First-principles data

[collision-limit rate theory on ωB97M-V//ωB97X-D3(BJ)] gas-phase reaction Al(CH3CH(CH3)O)(CH3)2 + Si(NH2)(OSiH3)3 → Al(NHSi(OSiH3)3)(CH3)2 + CH3CH(CH3)OH, second reactant: a molecular model of an amino group on oxide; surface modeled: silicon oxynitride (remark: not checked against measurements; no saddle was found, and the real rate may be far lower; the pair has a much lower bound form, so the molecule may stay on the site instead; the new group bends back onto the metal, which a surface may not allow; the path was sought to a higher form of the product, so it may be slower): decadic logarithm of an upper limit on the probability that a collision results in reaction at 100 °C in the high-pressure limit = -4.1, decadic logarithm of an upper limit on the probability that a collision results in reaction at 200 °C in the high-pressure limit = -3.6, decadic logarithm of an upper limit on the probability that a collision results in reaction at 300 °C in the high-pressure limit = -3.2, decadic logarithm of an upper limit on the probability that a collision results in reaction at 400 °C in the high-pressure limit = -2.9
[collision-limit rate theory on ωB97M-V//ωB97X-D3(BJ)] gas-phase proton-transfer reaction TaH3Br2 + H2 → TaH4Br + HBr (remark: this method missed its lab check on rates; no saddle was found, and the real rate may be far lower): decadic logarithm of an upper limit on the probability that a collision results in reaction at 100 °C in the high-pressure limit = -25.3, decadic logarithm of an upper limit on the probability that a collision results in reaction at 200 °C in the high-pressure limit = -19.8, decadic logarithm of an upper limit on the probability that a collision results in reaction at 300 °C in the high-pressure limit = -16.2, decadic logarithm of an upper limit on the probability that a collision results in reaction at 400 °C in the high-pressure limit = -13.7
[collision-limit rate theory on ωB97M-V//ωB97X-D3(BJ)] gas-phase abstraction by Br from Al(N(CH3)2)3, giving Al(CH3NCH2)(N(CH3)2)2 + HBr (remark: no saddle was found, and the real rate may be far lower; the pair may be trapped as a complex): decadic logarithm of an upper limit on the probability that a collision results in reaction at 100 °C in the high-pressure limit = -0.4, decadic logarithm of an upper limit on the probability that a collision results in reaction at 200 °C in the high-pressure limit = -0.1, decadic logarithm of an upper limit on the probability that a collision results in reaction at 300 °C in the high-pressure limit = -0.1
[collision-limit rate theory on ωB97M-V//ωB97X-D3(BJ)] gas-phase ligand-exchange reaction HfHCl3 + AlH3 → HfH2Cl2 + AlH2Cl (remark: not checked against measurements; no saddle was found, and the real rate may be far lower; the pair may be trapped as a complex): decadic logarithm of an upper limit on the probability that a collision results in reaction at 100 °C in the high-pressure limit = -5.4, decadic logarithm of an upper limit on the probability that a collision results in reaction at 200 °C in the high-pressure limit = -4.0, decadic logarithm of an upper limit on the probability that a collision results in reaction at 300 °C in the high-pressure limit = -3.1, decadic logarithm of an upper limit on the probability that a collision results in reaction at 400 °C in the high-pressure limit = -2.5
[ωB97M-V//ωB97X-D3(BJ)] ligand redistribution between AlHCl2 and AlH3 in the gas phase, giving 2 AlH2Cl (remark: not checked against measurements; no saddle was found, and the real rate may be far lower): decadic logarithm of an upper limit on the probability that a collision results in reaction at 200 °C in the high-pressure limit = -0.1, decadic logarithm of an upper limit on the probability that a collision results in reaction at 300 °C in the high-pressure limit = -0.1, decadic logarithm of an upper limit on the probability that a collision results in reaction at 400 °C in the high-pressure limit = -0.1
[collision-limit rate theory on ωB97M-V//ωB97X-D3(BJ)] gas-phase protonolysis Ir(Me-amd)(CO)2 + HI → IrI(CO)2 + HMe-amd, HMe-amd: N,N'-dimethylacetamidine, Me-amd: N,N'-dimethylacetamidinate (remark: this method missed its lab check on rates; no saddle was found, and the real rate may be far lower; the pair may be trapped as a complex; a second search found a slower path, over a saddle): decadic logarithm of an upper limit on the probability that a collision results in reaction at 100 °C in the high-pressure limit = -4.1, decadic logarithm of an upper limit on the probability that a collision results in reaction at 200 °C in the high-pressure limit = -2.6, decadic logarithm of an upper limit on the probability that a collision results in reaction at 300 °C in the high-pressure limit = -1.6, decadic logarithm of an upper limit on the probability that a collision results in reaction at 400 °C in the high-pressure limit = -0.9